1. interstitial H near the interface of SiO2 on relaxed Si0.25Ge0.75(001), 8.6 Å into Si0.25Ge0.75 from interface 1, bonded to 1 Ge + 1 Si at charge +1 and to 1 Si at charge -1: TASK (remark: one site in one model; a metastable level in HSE06; the same calculation in HSE06 missed its lab check) (+1/0) charge transition level above the VBM of Si0.25Ge0.75 0.46 eV, (0/-1) charge transition level above the VBM of Si0.25Ge0.75 0.01 eV